Computed values

r2SCAN+rVV10 run on SrCu2Te2 [P-3m1] finished: effective mass of electrons = 0.41 mₑ
r²SCAN run on Sr2Ni3Zn2 [C2/m, #12] finished: elastic stiffness C11 = 85.3 GPa, elastic stiffness C12 = 32.1 GPa, elastic stiffness C13 = 31.2 GPa, elastic stiffness C22 = 119 GPa, elastic stiffness C23 = 42.1 GPa, elastic stiffness C33 = 105 GPa
r²SCAN run on Gd3ZrO [Pm-3m, #221] finished: absorption cross section per unit volume of a small sphere in water from 400 to 700 nm = 20 μm²/μm³, absorption cross section per unit volume of a small sphere in water from 700 to 1350 nm = 5.4 μm²/μm³
r²SCAN run on ErFe2B2 [I4/mmm] (remark: metallic, and in good metals electrons carry most of the heat) finished: bulk/shear modulus ratio = 1.70, v_l = 5.89 km/s, sound velocity v_T (shear mode) = 3.38 km/s, average elastic wave velocity v_m = 3.76 km/s, Θ_D = 498 K, minimum phonon thermal conductivity = 1.4 W/m-K
r²SCAN run on Gd6Mg23C [Fm-3m, #225] finished: incompressibility = 42 GPa
r2SCAN shifted to the HSE06 gap run on BaLu2F8 [C2/m, #12] finished: direct absorption onset at α = 1 μm⁻¹ = 9.82 eV, theoretical blueshift of the absorption onset from the bandgap = 0.37 eV, direct absorption onset at α = 10 μm⁻¹ = 10.24 eV, α at 589 nm (direct transitions only) = 0.00 per μm, theoretical maximum power conversion efficiency of a 0.5 μm thick solar cell from direct absorption = 0.0 %
r²SCAN run on SrAu3Sc4O12 [Im-3, #204] finished: Au 5d electron count per atom (filled states) = 8.7, occupied Au 5d band center relative to the Fermi level = -3.69 eV, Sc 3d electron count per atom (filled states) = 1.2, occupied Sc 3d band center relative to the Fermi level = -2.80 eV, O 2p electron count per atom (filled states) = 5.0, occupied O 2p band center relative to the Fermi level = -2.38 eV
r2SCAN+rVV10 run on Rb2AgScI6 [Fm-3m, #225] finished: formation energy from the elements = -1.29 eV per atom
r2SCAN+rVV10 run on Sr4NTe2 [I4/mmm, #139] finished: mean atomic volume = 30.8 Å^3/atom
r²SCAN run on YP3O9 [P2_1/m, #11] finished: Bader volume averaged over Y sites = 12.7 Å³, Bader volume averaged over P sites = 2.9 Å³, Bader volume averaged over O sites = 17.7 Å³
r2SCAN+rVV10 run on Rb3AuHCl [P2_1/m, #11] finished: magnitude of C_Q(Cl) = 0.720 MHz, frequency of the uppermost Cl NQR line = 0.360 MHz
r²SCAN run on Li4Ca3Si2N6 [C2/m, #12] finished: elastic stiffness C44 = 81.0 GPa, elastic stiffness C55 = 89.3 GPa, elastic stiffness C66 = 88.0 GPa, elastic stiffness C15 = -1.7 GPa, elastic stiffness C25 = -1.3 GPa, elastic stiffness C35 = -25.9 GPa
r2SCAN+rVV10 run on LaSnOSe2 [P4/nmm] finished: Sn 5p electron count per atom (filled states) = 1.5, occupied Sn 5p band center relative to the Fermi level = -3.22 eV, O 2p electron count per atom (filled states) = 4.7, occupied O 2p band center relative to the Fermi level = -2.58 eV, Se 4p electron count per atom (filled states) = 4.5, occupied Se 4p band center relative to the Fermi level = -2.25 eV
r2SCAN+U+rVV10 shifted to the HSE06 gap run on FrVI3 [P63/mmc] finished: static index of refraction (electronic only) = 1.99, ε_inf = 3.95, RI at 589 nm = 2.04, birefringence in the long-wavelength limit = 0.027, Δn at 589 nm = 0.032, constringence = 24
r2SCAN+rVV10 run on Ag2ZrBr6 [R-3, #148] finished: theoretical energy gap = 2.06 eV
r²SCAN run on Sc2InSe [R-3m, #166] finished: incompressibility = 75 GPa